- amorphous-phase As2Se3, reaction Se-Se + H2O → Se-OH + H-Se of one molecule with one Se-Se bond, at one 2.37 Å bond picked as typical, with the attacked Se bonded to 1 Se and 1 As, and the leaving Se to 1 Se and 1 As at an angle of 101° to the bond, before the molecule comes: r2SCAN+rVV10 (remark: a learned potential made the glass) attacked-Se Bader charge -0.18 e, AIM charge on the departing selenium atom -0.18 e